Computed values

Q: What does HSE06 give for Sc2RhNi [P4/mmm]?
A: The E_form is -0.88 eV atom⁻¹.

Task: estimate the r2SCAN result for K2SeI4 [I4/mmm].
Answer: E_form -1.09 eV atom⁻¹

Q: What does r²SCAN+D3(BJ) give for ZrTeHCl [R3m]?
A: The E_form is -1.30 eV atom⁻¹.

Q: What does LDA give for MnHg3Se4 [P-42m] (remark: doubtful: it includes the strain energy of another functional's geometry)?
A: The E_form is -0.14 eV atom⁻¹.

Q: What does BLYP give for FeCo3Sn8 [P422] (remark: doubtful: it includes the strain energy of another functional's geometry)?
A: The E_form is 0.30 eV atom⁻¹.

Task: estimate the r2SCAN result for CaB2S4 [Cccm].
Answer: E_form -1.08 eV atom⁻¹

Task: estimate the PET-OMAD-S (machine-learned potential) result for CaPdTe [I41md].
Answer: E_form -1.03 eV atom⁻¹

Q: What does PET-OMat-S (machine-learned potential) give for Nb2Mo3Al [R-3m]?
A: The E_form is -0.09 eV atom⁻¹.